Calculated properties

We ran harmonic transition-state theory on rev-vdW-DF2 on the reaction HCOOH* → HCO* + OH* on Ru(0001) precovered with 1.9 (MeCp) per nm² (1.59 nm² cell) (remark: this method missed its lab check on clean surfaces' barriers; an adsorbed state may be short-lived) and found that its log10 of the backward rate constant in site⁻¹ s⁻¹ at 300 °C and unit coverages is 3.8.
When the reaction I2* → 2 I* on Mo/Si-terminated tetragonal MoSi2(110) is calculated with harmonic transition-state theory on RPBE//rev-vdW-DF2 (remark: no saddle, as the path falls straight to the products; a reactant or product has no intact minimum), the log10 of the backward rate constant in site⁻¹ s⁻¹ at 300 °C and unit coverages is -2.2.
We ran harmonic transition-state theory on rev-vdW-DF2 on the reaction Ir(cyclo[CCHCHCHCH])* → Ir* + cyclo[CCHCHCHCH]* on Si-terminated IrSi(011) (axes b < a < c) precovered with 15.3 Si per nm² (1.57 nm² cell) (remark: this method missed its lab check on clean surfaces' barriers; the surface itself rearranges; an adsorbed state may be short-lived; the saddle has no imaginary mode on a rigid slab; the layer is metastable) and found that its log10 of the backward rate constant in site⁻¹ s⁻¹ at 300 °C and unit coverages is -0.3.
When the reaction AlH(CH3)2* → Al(CH3)2* + H* on Al-terminated Al3Ti(110) precovered with 10.0 Cl per nm² (1.4 nm² cell) is calculated with harmonic transition-state theory on rev-vdW-DF2 (remark: this method missed its lab check on clean surfaces' barriers; the surface itself rearranges; the layer rearranges into a lower form than its reference; an adsorbed state may be short-lived; the layer has a lower arrangement that the search missed; the barrier may be far too high, as the path may not begin at the reactant's lowest pose; the saddle has no imaginary mode on a rigid slab; may include a further rebuilding of the surface), the log10 of the backward rate constant in site⁻¹ s⁻¹ at 300 °C and unit coverages is 3.7.
When the reaction Si3H8* + Br* -> SiH3SiH2SiH2* + HBr* on silicon-terminated Mo3Si(110) precovered with 7.4 Br/nm² (1.35 nm² surface supercell) is calculated with harmonic transition-state theory on rev-vdW-DF2 (remark: this method missed its lab check on clean surfaces' barriers; the barrier may be too high, as the path starts above the reactants' lowest state; the layer rearranges into a higher form than its reference, and a lower one may exist), the log10 of the backward rate constant in site⁻¹ s⁻¹ at 300 °C and unit coverages is -3.6.
When the reaction CH* → C* + H* on Al/Cu-terminated θ-CuAl2(101) is calculated with harmonic transition-state theory on optB88-vdW//rev-vdW-DF2 (remark: the same calculation in rev-vdW-DF2 missed its lab check on barriers; the surface itself rearranges), the log10 of the backward rate constant in site⁻¹ s⁻¹ at 300 °C and unit coverages is 4.6.
We ran harmonic transition-state theory on rev-vdW-DF2 on RhCl(PF3)(ads) → Rh(PF3)(ads) + Cl(ads) on the Rh(100) surface (remark: this method missed its lab check on barriers; a ligand is bound by another atom than usual) and found that its log10 of the backward rate constant in site⁻¹ s⁻¹ at 300 °C and unit coverages is 9.7.
When the reaction Ir(C2H4)2(acac)* → Ir(CH3C(O)CHC(CH2)O)(C2H4)2* + H* on Ir(100) (acac: acetylacetonate) is calculated with harmonic transition-state theory on r2SCAN+rVV10//rev-vdW-DF2 (remark: the same calculation in rev-vdW-DF2 missed its lab check on barriers; a bond is so stretched that an adsorbate may be little more than its pieces; it probably has a faster way to split), the log10 of the backward rate constant in site⁻¹ s⁻¹ at 300 °C and unit coverages is -1.1.
When the dissociation SiH2Cl2* → SiHCl2* + H* on the Ni-terminated δ-Ni2Si(100) surface (axis setting b < a < c) precovered with 22.9 Ni atoms per nm² (1.05 nm² surface supercell) is calculated with harmonic transition-state theory on r2SCAN+rVV10//rev-vdW-DF2 (remark: the same calculation in rev-vdW-DF2 missed its lab check on clean surfaces' barriers; may include the slab's own magnetism; the saddle is mainly another motion than the bond's breaking), the log10 of the backward rate constant in site⁻¹ s⁻¹ at 300 °C and unit coverages is -7.3 and the log10 of the fraction of gas-phase collisions with the surface that lead to reaction at 300 °C is 0.0.
We ran harmonic transition-state theory on optB88-vdW//rev-vdW-DF2 on scission of surface-bound Hf(NH3)Br3 into surface-bound HfBr3 and NH3 on the Hf/N termination of HfN(100) (remark: the same calculation in rev-vdW-DF2 missed its lab check on barriers; a lower minimum than the products' lies just after the saddle) and found that its log10 of the backward rate constant in site⁻¹ s⁻¹ at 300 °C and unit coverages is 7.2.
When the reaction Al(CH3CH(CH2)CH3)3* → Al(CH3CH(CH2)CH3)2* + CH3CH(CH2)CH3* on Al-terminated D023-ZrAl3(110) is calculated with harmonic transition-state theory on r2SCAN+rVV10//rev-vdW-DF2 (remark: the same calculation in rev-vdW-DF2 missed its lab check on barriers; no saddle, as the path falls straight to the products; a reactant or product has no intact minimum), the log10 of the backward rate constant in site⁻¹ s⁻¹ at 300 °C and unit coverages is 10.0.
We ran harmonic transition-state theory on r2SCAN+rVV10//rev-vdW-DF2 on the elementary step CCCC* → CCC* + C* on CoAl(110) with mixed Al/Co termination (remark: the same calculation in rev-vdW-DF2 missed its lab check on barriers; the energy of spin polarization is rev-vdW-DF2's; the program warned about an electronic state; the slab's lower magnetic state isn't used) and found that its log10 of the backward rate constant in site⁻¹ s⁻¹ at 300 °C and unit coverages is -1.7.